1. CrPt₂Al [P4/mmm], substitutional gallium impurity at the aluminum site (Ga_Al), 12.5% Ga-doped: GGA-PBEsol density of states within about 0.4 eV of the Fermi energy 0.594 states/eV per atom, spin polarization near E_F 40.54 %, total spin magnetic moment of the cell 28.39 μB, largest local magnetic moment (spin contribution) 3.142 μB